Task: estimate the DFT (LDA) result for Ti2ZrSe6 (P-31m, no. 162) (remark: doubtful: it includes the strain energy of another functional's geometry).
Answer: ΔEf -1.2 eV atom⁻¹

Task: estimate the vdW-DF-cx result for CuBaSb (P6_3/mmc, no. 194).
Answer: ΔEf -0.7 eV atom⁻¹